Calculated properties

formula	space group	functional	remark	surface-to-bulk band gap ratio (semilocal DFT) [%]
luzonite-type InGa$_3$N$_4$	-	derived from a search for surface states (r²SCAN)	-	91
Ruddlesden-Popper Sr2TiO4	I4/mmm	derived from a search for surface states (r²SCAN)	-	96
tetragonal MgBeS$_2$	No. 122	derived from a search for surface states (r²SCAN)	may differ on a face or cut of like energy	100
Sr5Ge2N6	C2/c	derived from a search for surface states (r²SCAN)	-	82
tetragonal MgZnSi$_2$P$_4$	No. 82	derived from a search for surface states (r²SCAN+rVV10)	may differ on a face or cut of like energy	77
orthorhombic LaYTe$_3$	No. 70	derived from a search for surface states (r²SCAN)	may differ on a face or cut of like energy	97
orthorhombic indium oxide (In$_2$O$_3$)	No. 62	derived from a search for surface states (r²SCAN)	the crystal distorts in a learned potential	100
tetragonal dysprosium niobate	-	derived from a search for surface states (r²SCAN)	4f levels left out	96